Simulation summary

PBEsol ΔSCF on r2SCAN+rVV10 geometries gives a surface Y atom (bonded to 5 O and F, and to O of the adsorbate; 1.2 Å below the adsorbate-free surface's top heavy atom) beside reacted MoO2Cl2 (split into ClMoO2 (on O and Y) and Cl (on Y)) on fluorinated bixbyite Y2O3(111) surface (3.1 bridging F/nm²) (areal coverage of 0.52 per square nanometer) (remark: its lab check passed, but had no case like this; other products may be lower; less sure for a transition metal in a compound) an Y 3d5/2 chemical shift referenced to the substrate's own Y 3d5/2 line of 0.67 eV.
HSE06 ΔSCF on r2SCAN geometries gives a complex of a Zn-on-Ga substitution and a S-on-P substitution in cubic gallium phosphide (charge 0, atom: P with 1 Zn at 2.33 Å and 3 Ga at 2.33 to 2.35 Å, 2.3 Å from the defect) (remark: such values missed their lab check, which had only other elements; one k-point can split like atoms by about 0.3 eV) a P 2p core-level binding energy shift from the defect-free crystal of -0.32 eV.
RPBE on r2SCAN geometries predicts that Sb diffusion via vacancies in cubic Al1 Sc1 (Pm-3m) (Al-site substitutional–vacancy pair, vacancy also on the Al site) (remark: the same calculation in r2SCAN missed its lab check; the whole cell distorts, so it may depend on the cell's size; an upper bound) has an E_a for diffusion at constant c_v of 2.04 eV.
r2SCAN with half a core hole predicts that an O atom (neighbours In at 2.09 Å (which has 5 O), In at 2.15 Å (5 O), In at 2.19 Å (5 O), In at 2.31 Å (6 O)) in amorphous In2O3 (defect-free, quenched sample 7, 1 eV broadening, energy scale calibrated to ZnO's measured peak) (remark: not checked against measurements; a learned potential made the glass) has an O K-edge σ_abs at peak 1 of 2 of 1.19 Mb and a maximum cross-section σ_max of O K-edge absorption peak 2 of 2 of 1.00 Mb.
ωB97X-D3(BJ) predicts that the gas-phase protolysis Pt(CH3)3Cp + HBr → Pt(CH3)2CpBr + CH4 has a TS entropy at 298 K and 1 bar relative to separated reactants (singlet pathway, step 2 of 2) of -154.6 J/(mol K) and a ΔZPVE (TS minus isolated reactants, singlet PES, step 2 of 2) of 13.3 kJ/mol.
HSE06 gives an As–As bonded As dangling bond with two further Ga back-bonds, close to the Al2O3-on-As-terminated GaAs(001) interface (1.6 Å into the GaAs from interface 2, the lower As-terminated (001) face of GaAs against Al2O3, total charge 0, reaction: As-H + H′2 → As-H′ + HH′) (remark: one path at one site in one model; an end point may not be fully relaxed; more than one step, with one saddle converged; the path dips below its start; not checked against measurements) a barrier for the forward reaction of 0.83 eV.
HSE06 predicts that Tc on Ti's site in rutile TiO2 (P42/mnm) (charge 0, spin 3/2, about D2h symmetry, nucleus: Ti with 6 O at 1.93 to 2.00 Å, 3.57 Å from the atom with the most spin, mean of 4 alike) (remark: not checked against measurements) has a ⁴⁷Ti QCC of -19.3 MHz and an asymmetry parameter of the electric-field-gradient (EFG) tensor of 0.43.
ωB97M-V/SMD//B3LYP-D4 predicts that the aqueous cleavage of the Ti-O bond of Ti(OSiH3)2(OH)-OSiH3 (a cluster model of a silicate of Ti) by H3PO4 (3 further explicit waters, etchant at 1 mol/L, a path on which the metal first binds the new group) (remark: this method missed its lab check; the change with temperature is unreliable; rough, as its top isn't a saddle; the metal has fewer neighbors than in many solids, so may react far more easily than its film; the metal may hold too few waters; ωB97M-V's barriers on metals are below measured ones; forms with a further bridge, which can be much lower, were left out) has a Gibbs free energy of activation ΔG‡ at 80 °C for the greatest climb from the reactants or any previously reached minimum of 53.0 kJ/mol, a log10 of the per-bond transition state theory rate in s⁻¹ at 80 °C in 1 M etchant of 5.0, a Gibbs free energy of activation ΔG‡ at 160 °C for the greatest climb from the reactants or any previously reached minimum of 62.4 kJ/mol and a log10 of the per-bond transition state theory rate in s⁻¹ at 160 °C in 1 M etchant of 5.4.
LDA predicts that Zn/Hf co-substituted wurtzite GaN with cation-site fractions of 8.33% Zn and 8.33% Hf ((0001) film biaxially strained by +2%, one Ga40Zn4Hf4N48 SQS, P reversal in 48 f.u., lowest path found, path unconstrained) (remark: not checked against measurements; a harder search found a lower structure) has an activation barrier for ferroelectric switching of 99.6 meV per formula unit.
r2SCAN+rVV10 gives PbTiO3 perovskite ((111)-oriented film under 0% biaxial strain, space group Cm) (remark: not checked against measurements) a fractional contribution of oxygen to the valence band edge of 0.66, a fractional contribution of lead to the valence band edge of 0.33 and a proportion of the conduction band edge derived from titanium states of 0.96.
HSE06 predicts that the Ni interstitial in α-aluminum oxide (R-3c) (charge state q = 0) has a 2nd shortest Ni-Al interatomic distance around Ni of 2.21 Å, a bond-stretching force constant between nickel and its 2nd closest aluminum atom of 6.6 eV/Å², a distance between Ni and its 4th closest O neighbour of 2.23 Å, a spring constant along the line from nickel to the 4th closest oxygen atom of 2.3 eV/Å², an interatomic distance r(Ni–Al) to the 3rd closest Al atom of 2.26 Å and a spring constant for stretching between nickel and the 3rd closest aluminum atom of 5.1 eV/Å².
DD-PBE0 on HSE06 geometries gives a complex of a N-on-O substitution and an Al-on-Zr substitution in monoclinic zirconium dioxide (charge -1, spin 1/2, on the O site with 3 Zr at a mean 2.09 Å, about C1 symmetry, nucleus: O with 3 Zr at 2.05 to 2.16 Å, 2.82 Å from the atom with the most spin) (remark: this charge is never the stable one) an a_iso(¹⁷O) of -10.5 MHz, an anisotropic ¹⁷O hyperfine coupling constant b (A∥ = a + 2b) of -5.15 MHz, a C_Q(¹⁷O) of 0.71 MHz and a local spin population from Voronoi analysis of 0.031 electrons.
r2SCAN+rVV10 gives initially bare Ag(111), after adsorbing 6.9 H per nm² (0.86 nm² cell) an avg. Bader partial charge prior to modification, surface Ag binding 2 added H of -0.02 e, a ⟨q_Bader⟩ after modification, surface Ag coordinated by 2 added H of 0.15 e, a pre-modification average Ag–Ag back-bond distance (bonds that remain unbroken) at surface Ag sites that bind 2 added H of 2.881 Å and a mean interatomic distance along intact Ag–Ag back bonds in the modified surface, for surface Ag binding 2 added H of 2.904 Å.
LAK with a full core hole on r2SCAN geometries gives an O atom (neighbours Ga at 1.80 Å (which has 4 O), Zn at 1.87 Å (4 O), Zn at 1.99 Å (3 O)) in amorphous In-Ga-Zn oxide (In:Ga:Zn = 1:3:2) (defect-free, quenched sample 8, 1 eV broadening, energy scale calibrated to ZnO's measured peak) (remark: not checked against measurements; a learned potential made the glass) an O K-edge σ_abs at peak 1 of 3 of 1.06 Mb, a maximum cross-section σ_max of O K-edge absorption peak 2 of 3 of 0.95 Mb and a maximum cross-section of the 3rd of 3 peaks in the O K-edge absorption spectrum of 0.46 Mb.
r2SCAN predicts that an O atom (bonded to 1 Ga and 2 Zn; to 1 In, 1 Ga and 2 Zn without the defect; 2.71 Å from the defect) at interstitial H (charge -1; as H on metal; nearest metals In at 1.8 Å, Zn at 2.1 Å, Ga at 2.7 Å, Zn at 3.1 Å and Ga at 3.5 Å) in a-InGaZnO (In:Ga:Zn = 3:2:1) (remark: not checked against measurements; a learned potential made the glass; usually not the lowest form at this charge; without the cell's charged background, about 0.2 eV higher per unit of positive charge; with the core hole its sign may differ) has an initial-state chemical shift of the O 1s binding energy from its mean in the defect-free film of -0.41 eV and an initial-state O 1s core-level shift (CLS) from the same atom's binding energy in the pristine structure of -0.61 eV.
PBE0-D3(BJ) on r2SCAN+rVV10 geometries predicts that the reaction Si-O + NH3 → Si-NH2 + H-O of one molecule with one Si-O bond in SiOₓ (amorphous, x = 1.5, cell formula Si44O66) (single bond of length 1.64 Å chosen for a low saddle-point energy, nearest neighbours 3 O and 1 Si for the attacked Si and 2 Si for the leaving O, angle at the latter 141°) (remark: the glass is a bond-switching model) has a calculated E_g(Γ) before the molecule arrives of 4.58 eV, a calculated E_g (supercell, Γ, pre-reaction complex) of 4.57 eV, a calculated E_g (Γ point, TS) of 4.58 eV and a calculated Γ-point band gap of the product supercell of 4.58 eV.